In4LaCa (space group F-43m, No. 216) was studied in GGA-PBEsol, where its bulk modulus equals 54 GPa. Within GGA-PBEsol, BAl2Sb2As (space group P3m1, No. 156) is found to have a bulk modulus of 61 GPa. Within SevenNet-0 (machine-learned potential), SnCr2CoO6 (space group R3, No. 146) is found to have a bulk modulus of 172 GPa. Hg3Mg3Se5Te (space group P3m1, No. 156) was studied in GGA-PBEsol, where its bulk modulus equals 47 GPa. Within GGA-PBEsol, Mn5Si2Al (space group I4/mmm) is found to have a bulk modulus of 202 GPa. ZnTiGa2 (space group P4/mmm) was studied in PET-MAD-S 1.6 (machine-learned potential), where its bulk modulus equals 89 GPa. Au5Pu (space group P6/mmm, No. 191) was studied in PET-OMat-S (machine-learned potential), where its bulk modulus equals 105 GPa. Ni5Ir (space group C2/m, No. 12) was studied in PET-OMat-S (machine-learned potential), where its bulk modulus equals 215 GPa. Within PET-OMAD-S (machine-learned potential), BiBa4I5 (space group Immm, No. 71) is found to have a bulk modulus of 16 GPa. NbFeIr2 (space group P4/mmm) was studied in MACE-MPA-0 (machine-learned potential), where its bulk modulus equals 278 GPa. ZrPt3O (space group Pm-3m, No. 221) (keeping the Ti3ZrO lattice) was studied in GGA-PBEsol, where its bulk modulus equals 249 GPa. Within MACE-MPA-0 (machine-learned potential), Fe3Ta2Ti (space group P4/mmm, No. 123) is found to have a bulk modulus of 196 GPa. Within GGA-PBEsol, Fe6GaIn (space group P4/mmm) (on the lattice of Fe6GaAl) is found to have a bulk modulus of 234 GPa. CoFe2Mn (space group I4/mmm, No. 139) was studied in GGA-PBEsol (remark: doubtful), where its bulk modulus equals 187 GPa. Ca3BaSe4 (space group I4/mmm, No. 139) was studied in PET-OMAD-S (machine-learned potential), where its bulk modulus equals 47 GPa. AuMn3N (space group P-4m2, No. 115) was studied in MACE-MPA-0 (machine-learned potential), where its bulk modulus equals 126 GPa.